First-principles data

- MgSnSeTe (P4/mmm), +0.75% strain applied along the [110] axis: PBE strain averaged over the two transverse directions -0.117 %